First-principles data

rhombohedral La6Al7 (R-3m, #166), (10-11) facet, slab thickness = 14.9 Å by PBEsol → surface formation energy 1.12 J/m^2
trigonal Pt2Ag (P-3m1, #164), (11-20) facet, slab thickness = 12.4 Å by r2SCAN → surface formation energy 1.77 J/m^2
monoclinic ScCr2Te4 (C2/m, #12), (110) facet, slab thickness = 11.3 Å by PBEsol → surface formation energy 0.69 J/m^2
rhombohedral CdZn3Te4 (R3m, #160), (11-20) facet, slab thickness = 6.5 Å by HSE06 → surface formation energy 0.27 J/m^2
rhombohedral HfTi3C2N2 (R3m, #160), (11-20) facet, slab thickness = 6.1 Å by r2SCAN → surface formation energy 3.29 J/m^2
tetragonal Sc2InN3 (P4/nmm, #129), (100) facet, slab thickness = 8.0 Å by PBEsol → surface formation energy 2.53 J/m^2
Ga3Al2P2Sb3 (R3m), (11-20) surface, 8.3 Å film by r2SCAN+SOC (remark: doubtful: it includes the strain energy of another functional's geometry) → surface formation energy 0.57 J/m^2
Fe3PtPd2 (Pmmm), (110) surface, 6.5 Å film by PET-OMat-S (machine-learned potential) → surface formation energy 1.69 J/m^2
tetragonal Pt5Cu (P4/mmm, #123), (110) facet, slab thickness = 7.8 Å by PET-OMat-S (machine-learned potential) → surface formation energy 1.86 J/m^2
tetragonal MgPd2Zn (P4/mmm, #123), (110) facet, slab thickness = 4.2 Å by PET-OMAD-S (machine-learned potential) → surface formation energy 1.30 J/m^2
tetragonal Ni3Cu (P4/mmm, #123), (110) facet, slab thickness = 8.7 Å by HSE06 (remark: doubtful: it includes the strain energy of another functional's geometry) → surface formation energy 0.80 J/m^2
monoclinic MgSbSe2Br (C2/m, #12), (110) facet, slab thickness = 11.3 Å by LAK (remark: doubtful: it includes the strain energy of another functional's geometry) → surface formation energy 0.25 J/m^2
tetragonal Sc4WRu5 (P4/mmm, #123), (101) facet, slab thickness = 12.3 Å by OFR2 (remark: doubtful: it includes the strain energy of another functional's geometry) → surface formation energy 2.47 J/m^2
hexagonal NiIn6Bi2 (P-62m, #189), (10-10) facet, slab thickness = 13.8 Å by HISS (remark: doubtful: it includes the strain energy of another functional's geometry) → surface formation energy 0.35 J/m^2
rhombohedral AgCu3Al3 (R3m, #160), (11-20) facet, slab thickness = 6.9 Å by EAM (force field) → surface formation energy 1.25 J/m^2
monoclinic CdZnGe2O6 (C2/c, #15), (001) facet, slab thickness = 10.6 Å by r2SCAN → surface formation energy 1.08 J/m^2